Formula & Space group & System & Theory & Remark & Result \\
\hline
BaPt2As & I-42d & (110) surface, 7.3 Å film & PET-OMAD-S (machine-learned potential) & - & surface formation energy 0.87 J m-2 \\
NbW$_2$Mo$_3$ & Cmmm & neutral Mo antisite on the W site (Mo$_\text{W}$), 36-atom host supercell, chemical potentials taken from the elemental phases & HSE06 & doubtful: it includes the strain energy of another functional's geometry & defect formation energy -0.01 eV \\
BaAg$_2$Al & - & (11$\bar{2}$0)-oriented film, thickness ≈ 11 Å, indices referred to the ordered cell, Cu substituted for the outermost Ag & r2SCAN & - & WF 3.06 eV \\
Sc$_8$AgGa$_2$ & C2/m & (110) surface, slab thickness = 4.4 Å & r2SCAN & - & density of states within about 0.2 eV of the Fermi energy 1.408 states/eV per atom \\
Cs$_2$PtHgBr$_6$ & I4/mmm & (100) surface, slab thickness = 15.6 Å & r2SCAN & - & average nearest-neighbour interatomic distance 2.732 Å; slab thickness between the outermost nuclei 15.10 Å; shortest interatomic distance 2.445 Å \\
ZnVO$_3$ & Cmcm & (010) surface, slab thickness = 5.1 Å & HSEsol & - & calculated bandgap 2.90 eV \\
PtAuGa$_2$ & Pmc2$_1$ & - & PBEsol & - & formation energy per atom -0.47 eV atom⁻¹ \\
MgSc$_2$Co & P4/mmm & (110) surface, slab thickness = 8.8 Å & WC & - & WF 3.00 eV \\
ScIn$_2$Al$_3$N$_6$ & Cm & Ge substitutional on Al (Ge$_\text{Al}$) (site 2 of 3), 1 out of 9 & SOGGA11 & doubtful: it includes the strain energy of another functional's geometry & substitutional energy 3.53 eV \\
CoNiAl$_3$ & Imm2 & (010) surface, slab thickness = 7.3 Å & PBEsol & - & magnetic moment per atom 0.10 μB per atom \\
K$_3$H$_2$F & Immm & Se substitutional on F (Se$_\text{F}$), 1 out of 5 & vdW-DF-cx & - & total magnetic moment per cell 1 μ_B; largest on-site spin moment 0.365 μ_B \\
ordered Cd$_{0.6}$Hg$_{0.4}$S & Imm2 & (100) surface, slab thickness = 8.3 Å & r2SCAN & - & EA 4.48 eV \\
HfFePtAl & F-43m & Zn substituting for Al, 1 in 8 & HSE06 & - & density of states within about 0.4 eV of the Fermi energy 0.258 states/eV per atom; DOS spin polarization near E$_F$ 50.97 %; total magnetic moment per cell 15 μ_B; largest on-site spin moment 2.733 μ_B \\
In$_4$HgTe$_3$ & P2/c & (010) surface, slab thickness = 8.7 Å & r2SCAN & - & WF 4.71 eV \\
BaSn$_2$O$_3$ & Imma & - & optPBE-vdW & - & formation energy per atom -2.01 eV atom⁻¹ \\
CoBiAsO5 & P-1 & Sn substituting for Bi, 1 in 4 & PBEsol & - & total magnetic moment per cell 13 μ_B; largest on-site spin moment 2.618 μ_B \\